Simulation summary

spinel MgY2Se4 by r²SCAN+rVV10 → density ρ 4.42 g/cc, decomposition energy (negative if stable) 7 meV per atom, crystal binding energy relative to isolated atoms 5.02 eV per atom
NiSbTe [P3m1] by r²SCAN+rVV10 → density ρ 7.67 g/cc, decomposition energy (negative if stable) 46 meV per atom, crystal binding energy relative to isolated atoms 3.60 eV per atom, total DOS at the Fermi energy 0.36 per eV per atom